DFT results

crystal & symmetry & case & method & result \\
\hline
tetragonal Zr₃Pb₂CaO₉ & #99 & same cell size and shape as CaPb₂Ti₃O₉ & PBEsol & mean distance to the nearest neighbour 2.046 Å; mean distance from the Zr site to its 5 nearest neighbours 1.967 Å \\
tetragonal PbHfCa₂O₆ & #123 & same cell size and shape as Ca₂TiPbO₆ & PBEsol & mean distance to the nearest neighbour 2.163 Å; mean distance from the Hf site to its 6 nearest neighbours 2.001 Å \\